| Formula | Symmetry | System | Method | ΔE_sub [eV] |
|---|---|---|---|---|
| La1 P2 Ru2 | I4/mmm | substitutional tellurium on the phosphorus site, site fraction 1/10 | MACE-MPA-0 (machine-learned potential) | 1.60 |